Simulation summary

According to PET-OMAD-S (machine-learned potential), ordered Hf0.5Zr0.5O2 in Pmmn (+1.5% biaxial strain in the (001) plane) has an energy relative to the unstrained structure of 8.362 meV/atom and an average of the two in-plane principal stresses (tension taken as positive) of 7.996 GPa.
According to PET-OMAD-S (machine-learned potential), LaSi2Ti in Pmn2_1 (+0.5% biaxial strain in the (001) plane) has an energy relative to the unstrained structure of 0.600 meV/atom and an average of the two in-plane principal stresses (tension taken as positive) of 1.000 GPa.
According to r2SCAN meta-GGA, AlInPSb in Pmm2 (+0.75% biaxial strain in the (010) plane) has an energy relative to the unstrained structure of 1.176 meV/atom and an average of the two in-plane principal stresses (tension taken as positive) of 0.923 GPa.
At the DFT (PBEsol) level, ordered Ge0.3Si0.7 in R3m (+2% biaxial strain in the (0001) plane, other dimensions held) shows an energy relative to the unstrained structure of 10.98 meV/atom and an average of the two in-plane principal stresses (tension taken as positive) of 4.027 GPa.
At the rigid-ion Morse (force field) level, BaSrZr2O6 in P4/mmm (+0.8% uniaxial strain along [001]) shows an energy relative to the unstrained structure of 1.018 meV/atom and an axial stress under uniaxial loading (tensile positive) of 2.753 GPa.
According to DFT (PBE), AgAl2Ni in R3m (+3% biaxial strain in the (0001) plane) (remark: doubtful) has an energy relative to the unstrained structure of 13.46 meV/atom.
According to MACE-MPA-0 (machine-learned potential), TiSi3C4 in P-4m2 (+2.4% uniaxial strain along [001], other dimensions held) has an energy relative to the unstrained structure of 5.763 meV/atom and an axial stress under uniaxial loading (tensile positive) of 6.714 GPa.
According to PET-OMAD-S+D3(BJ) (machine-learned potential), ordered Mg0.875Zn0.125O in Cmmm (-0.75% uniaxial strain along [100]) has an energy relative to the unstrained structure of 0.519 meV/atom and an axial stress under uniaxial loading (tensile positive) of -2.440 GPa.
According to DFT (PBEsol), SSe2Sn4Te in Pmmm (+2.25% shear strain between [001] and [010]) has an energy relative to the unstrained structure of 0.619 meV/atom and a τ_shear of 0.329 GPa.
At the SevenNet-0 (machine-learned potential) level, Al2GaInN4 in Cm (-2% biaxial strain in the (001) plane) shows an energy relative to the unstrained structure of 9.539 meV/atom and an average of the two in-plane principal stresses (tension taken as positive) of -6.392 GPa.
At the GFN1-xTB (tight binding) level, ordered Sn0.2Si0.8C in P3m1 (+1.5% biaxial strain in the (11-20) plane) shows an energy relative to the unstrained structure of 7.028 meV/atom and an average of the two in-plane principal stresses (tension taken as positive) of 6.324 GPa.
According to PET-OMat-S (machine-learned potential), Sb2Se5Sn2 in Cm (+2.4% biaxial strain in the (001) plane) has an energy relative to the unstrained structure of 7.126 meV/atom and an average of the two in-plane principal stresses (tension taken as positive) of 1.558 GPa.
At the PET-MAD-S 1.6 (machine-learned potential) level, HfMoSi in Pnma (+2.25% shear strain between [010] and [001]) shows an energy relative to the unstrained structure of 3.271 meV/atom and a τ_shear of 2.835 GPa.
At the PET-MAD-S 1.6 (machine-learned potential) level, C4TaTi4W3 in Cm (+1% biaxial strain in the (001) plane) shows an energy relative to the unstrained structure of 3.087 meV/atom and an average of the two in-plane principal stresses (tension taken as positive) of 3.946 GPa.
At the EAM (force field) level, MoW2 in Fmmm (-1.5% uniaxial strain along [100]) shows an energy relative to the unstrained structure of 4.424 meV/atom and an axial stress under uniaxial loading (tensile positive) of -5.946 GPa.
At the PET-OMAD-S (machine-learned potential) level, InN3Sc2 in Immm (-2.4% biaxial strain in the (001) plane) shows an energy relative to the unstrained structure of 17.85 meV/atom and an average of the two in-plane principal stresses (tension taken as positive) of -10.62 GPa.
According to PBEsol+D3, wurtzite gallium(III) arsenide in P6_3mc (+3% biaxial strain in the (0001) plane) has an energy relative to the unstrained structure of 20.29 meV/atom and an average of the two in-plane principal stresses (tension taken as positive) of 4.555 GPa.
At the MACE-MPA-0 (machine-learned potential) level, Al2Ga2InSb5 in Imm2 (-2% biaxial strain in the (100) plane) shows an energy relative to the unstrained structure of 7.633 meV/atom and an average of the two in-plane principal stresses (tension taken as positive) of -2.000 GPa.
At the PET-OMAD-S (machine-learned potential) level, ZrMoO4 in P21 (+4.5% uniaxial strain along [001]) shows an energy relative to the unstrained structure of 11.45 meV/atom and an axial stress under uniaxial loading (tensile positive) of 7.619 GPa.
At the MACE-MPA-0 (machine-learned potential) level, an isolated sheet of Bi5SbSeTe8 (+0.75% uniaxial strain along a shortest lattice vector) shows an energy relative to the unstrained structure of 0.260 meV/atom and an in-plane uniaxial stress (+ tensile, − compressive) of 0.338 N/m.
According to DFT (PBEsol), TiO2 (titania) in P3_121 (+3.6% biaxial strain in the (0001) plane) has an energy relative to the unstrained structure of 10.65 meV/atom and an average of the two in-plane principal stresses (tension taken as positive) of 2.533 GPa.
At the PET-OMAD-S (machine-learned potential) level, AlInNSb in R3m (+1.5% shear strain between [0001] and [1-100]) shows an energy relative to the unstrained structure of 0.405 meV/atom and a τ_shear of 0.382 GPa.
At the CHGNet 0.3.0+D3(BJ) (machine-learned potential) level, Ba5P4 in Pnma (+0.8% uniaxial strain along [001]) (remark: doubtful) shows an energy relative to the unstrained structure of 0.122 meV/atom and an axial stress under uniaxial loading (tensile positive) of 0.163 GPa.
At the DFT-LDA level, NaBa3BiO6 in R-3c (+1% uniaxial strain along [1-100]) shows an energy relative to the unstrained structure of 0.500 meV/atom and an axial stress under uniaxial loading (tensile positive) of 1.113 GPa.
According to DFT (PBE), AlAsO4 (aluminium arsenate) in I-4 (+1.6% biaxial strain in the (001) plane) has an energy relative to the unstrained structure of 0.875 meV/atom and an average of the two in-plane principal stresses (tension taken as positive) of 0.521 GPa.
According to DFT (PBEsol), LuNbO4 (lutetium niobate) in P2/c (+1.5% biaxial strain in the (001) plane, other dimensions held) has an energy relative to the unstrained structure of 5.202 meV/atom and an average of the two in-plane principal stresses (tension taken as positive) of 5.032 GPa.
According to PET-MAD-S 1.6 (machine-learned potential), AlGa2InSe6 in R3 (-3% uniaxial strain along [0001]) has an energy relative to the unstrained structure of 6.105 meV/atom and an axial stress under uniaxial loading (tensile positive) of -2.858 GPa.
According to MEAM (force field), MnCoNi6 in P4/mmm (+1.5% uniaxial strain along [001]) has an energy relative to the unstrained structure of 1.118 meV/atom and an axial stress under uniaxial loading (tensile positive) of 2.172 GPa.
According to MACE-MPA-0 (machine-learned potential), InSe4V in P2_1/c (+0.5% uniaxial strain along [010]) has an energy relative to the unstrained structure of 0.137 meV/atom and an axial stress under uniaxial loading (tensile positive) of 0.375 GPa.
According to EAM (force field), Co6TaTi in P4/mmm (+4.5% biaxial strain in the (100) plane, other dimensions held) has an energy relative to the unstrained structure of 54.58 meV/atom and an average of the two in-plane principal stresses (tension taken as positive) of 14.04 GPa.
At the revPBE level, wurtzite zinc sulphide in P6_3mc (-2.4% biaxial strain in the (0001) plane) shows an energy relative to the unstrained structure of 10.39 meV/atom and an average of the two in-plane principal stresses (tension taken as positive) of -3.355 GPa.
At the MACE-MPA-0 (machine-learned potential) level, CoOPtSe in R3m (+1.5% uniaxial strain along [1-100]) (remark: doubtful: it relaxed to a cell whose proportions differ from the given one's by over 8%) shows an energy relative to the unstrained structure of -0.156 meV/atom and an axial stress under uniaxial loading (tensile positive) of -0.183 GPa.